Computed values

cubic La2O3 (#206), niobium-on-lanthanum substitution, Wyckoff position 24d, coordinated by 6 O at an average distance of 2.45 Å / DFT (r2SCAN) (remark: may be far off, from a poor partition) / niobium Bader net charge at a total defect charge of +2: 2.81 e / niobium Bader net charge at a total defect charge of +1: 2.45 e / niobium Bader net charge at a total defect charge of 0: 1.88 e / niobium Bader net charge at a total defect charge of -1: 1.52 e / niobium Bader net charge at a total defect charge of -2: 1.53 e
rock-salt MgO with 2 B for Mg and 2 N for O in 16 formula units, lowest arrangement found, stress-free, space group Cc, pseudocubic axes a ≤ b ≤ c / PBEsol on r2SCAN+rVV10 geometries (remark: this method missed its lab check; the rock-salt cell is probably only metastable) / ion-clamped dielectric constant in the a direction: 3.24 / optical dielectric constant along the b axis: 3.34 / cc component of the high-frequency dielectric tensor ε∞: 3.29
diffusion of the substitutional Ag–V_Ru complex along the [1-10]-axis Σ3 (112) symmetric tilt grain boundary of RuAl (CsCl type) / RPBE (remark: not checked against measurements) / segregation energy of the defect from the RuAl lattice interior (negative = trapped at the boundary): -0.69 eV
HfZrO4 (#7), defect pair of a strontium-on-hafnium substitution and an interstitial hydrogen atom, polar orthorhombic phase, Hf and Zr in alternate (001) planes, charge -1, atom: Sr with 8 O at 2.26 to 3.07 Å, part of the defect / DFT (r2SCAN) / Sr Bader charge q (ground state): 1.59 e
alpha-quartz SiO2 (P3221), Ge on Si's site next to interstitial Li, charge +1, atom: Li with 4 O at 1.93 to 1.98 Å and 2 Si at 2.56 to 2.59 Å, part of the defect / PBEsol ΔSCF on r2SCAN geometries (remark: such values missed their lab check, which had only other elements) / Li 1s binding energy minus that of interstitial lithium in charge state +1: -0.13 eV
an O vacancy with added Cl near the interface of amorphous Al2O3 on amorphous SiO2, 0.6 Å into the amorphous Al2O3 from interface 1 / TASK (remark: one site in one model; a metastable level in HSE06; includes a wider rearrangement of the stack; its depth differs with its charge; the same calculation in HSE06 missed its lab check) / +1/0 trap level above the valence band edge of amorphous Al2O3: 3.95 eV / 0/-1 trap level above the valence band edge of amorphous Al2O3: 2.84 eV
clean β-Si3N4(10-10) surface, etch step HCl(g) → Cl (on 1 Si) + H (on 1 N) (HCl splitting its H-Cl bond, starting over Si and N), periodic slab with a lateral area of 1.32 nm² / r2SCAN+rVV10 / ΔE_ZPE for forming the product from the separated reactants: 0.16 eV
the reaction SiH3CH3* → CH3* + SiH3* on Si-terminated IrSi(011) (axes b < a < c) precovered with 5.1 F per nm², 1.57 nm² cell / harmonic transition-state theory on RPBE//rev-vdW-DF2 (remark: it may split as it lands; the barrier may be too high, as the path starts above the reactants' lowest state; the surface itself rearranges; the layer rearranges into a higher form than its reference, and a lower one may exist) / log₁₀ of the forward rate constant kf (s⁻¹) at 200 °C: -22.6 / log₁₀ of the forward rate constant kf (s⁻¹) at 300 °C: -16.5 / log₁₀ of the forward rate constant kf (s⁻¹) at 400 °C: -12.2
ZnEt2 adsorbed on clean RuO2(110), molecular adsorption, coverage 0.85 nm⁻² / r2SCAN+rVV10 (remark: the slab's magnetism is unchecked; the slab's magnetism is probably much exaggerated; at best metastable, as a reacted form is lower in r2SCAN+rVV10) / Bader net charge on the adsorbed molecule or its fragments: 0.35 e / adsorbate-induced work function change: -0.64 eV / unsigned net spin moment of the adsorbate by Hirshfeld population analysis: 0.02 μ_B
monoclinic ZrO2 (P21/c), F on O's site next to Sr on Zr's site, charge 0, spin 1/2, on the O site with 3 Zr at a mean 2.09 Å, about C1 symmetry, nucleus: Zr with 7 O at 2.05 to 2.25 Å, 3.12 Å from the atom with the most spin / PBEsol on HSE06 geometries (remark: this charge is never the stable one) / CQ(⁹¹Zr): -22.2 MHz / spin density integrated over the atom's Voronoi cell: -0.003 electrons
interstitial H near the interface of SiO2 on 4H-SiC(11-20), 4.3 Å into the amorphous SiO2 from interface 1, bonded to 1 O at charge +1, bonded to 1 Si at charge -1 / TASK (remark: one site in one model; shallow levels aren't counted) / trap charge state in equilibrium with EF at Ev of 4H-SiC: 1 e / lowest-formation-energy charge state at the 4H-SiC conduction band minimum: -1 e
gas-phase formation of Al(CH3)2I and SiH2ClI from Al(CH3)2Cl and SiH2I2 via ligand exchange / ωB97X-D3(BJ) / S(products) − S(reactants) at 298 K and 1 bar: 6.1 J/(mol K) / ZPE contribution to the enthalpy of reaction: 0.9 kJ mol⁻¹
substitutional N on the O site near the Si3N4 surface covered with SiO2, distance to interface 2 = 0.3 Å, in a-SiO2, Si coordination number 2 / hybrid DFT (HSE06) (remark: one site in one model; this method missed its lab check; includes rebonding) / vertical defect level above the valence band edge of amorphous Si3N4, charge state 0 to -1: 2.61 eV / E_rel (q: 0 → -1, after the vertical transition): 2.16 eV / mass-weighted displacement ΔQ between charge states 0 and -1: 6.4 amu^½ Å
clean (110)-oriented InAs surface, Ti atom (in Cl3Ti; bonded to 3 Cl, and to As of the surface) of the adsorbed product of the step TiCl4 → TiCl3* + Cl*, at a coverage of 0.64/nm² / HSE06 ΔSCF on r2SCAN+rVV10 geometries (remark: its lab check passed, but had no case like this; its calibration, in a metal, may not carry over; the product may have lower forms; less sure, as electrons probably drifted into a level that the hole pulls down; less sure for a transition metal in a compound) / Ti 2p3/2 core-level binding energy (CLBE, from the surface's pre-adsorption vacuum level, aligned to one measured peak): 461.14 eV
W(110) carrying one adatom, reaction W* + 2 CO(g) → W(CO)2(g) at the added W atom (originally bonded to 4 W), lateral cell area of 1.77 nm² / RPBE//r2SCAN+rVV10 (remark: not checked against measurements) / overall energy of reaction per atom etched: 2.94 eV
ZrCp(NMe2)3 adsorbed on bare NiSi(010), in the setting Pnma, whose b is the shortest axis, molecular adsorption, coverage 0.44 nm⁻² / rev-vdW-DF2 (remark: not checked against measurements; partly dissociated, with a bond stretched by over 18%; the thin slab distorts; the surface is metastable, as it has a lower form) / ΔE_ads (negative means binding): -2.49 eV